According to transition-state theory on optB88-vdW//r²SCAN+rVV10, the reaction [C4H9S]* + AlEt3 → Et* + [C4H9S]AlEt2 (AlEt3 = triethylaluminium) at a full inhibitor layer of butanethiol (bound by BuSH → C4H9S* + ½ H2; 6.1 per nm²) on clean (111) facet of Cu (surface cell area 1.48 nm², p = 10 Pa) (remark: not checked against measurements; a surface atom is drawn up, over an unknown barrier; with estimated vibrations) has a Arrhenius activation energy of desorption of the gaseous product (250 °C) of 1.03 eV and a log10 of the rate constant of desorption of the gaseous product in s⁻¹ (250 °C) of 8.6.
According to transition-state theory on HSE06-D3(BJ)//r²SCAN+rVV10, the reaction O-[C8H11O2Si]* + MoCl5 → O-MoCl4* + [C8H11O2Si]Cl at a full inhibitor layer of trimethoxy(phenyl)silane (bound by SiPh(OMe)3 + H* → SiC8H11O2* + CH4O; 1.8 per nm²) on a-Al$_{2}$O$_{3}$ with a surface OH coverage of 7.2 per nm² (surface cell area 1.11 nm², p = 10 Pa) (remark: not checked against measurements; a product has no bond to the surface, and might desorb; an unconfirmed saddle; one patch of a glass that a learned potential made; other bonds change too; the separated products may be too high; the slab has a lower form; with estimated vibrations) has a log10 of the net rate per site in s⁻¹, ignoring competing reactions (250 °C) of -0.7, a log10 of the net rate per site in s⁻¹, ignoring competing reactions (400 °C) of -0.8 and a log10 of the net rate per site in s⁻¹, ignoring competing reactions (550 °C) of -0.8.